{"formula": "CaIn5O8", "sg": "#216", "case": "at 10 GPa", "xc": "PBEsol", "density of states within about 0.4 eV of the Fermi level [states/eV per atom]": 0.081}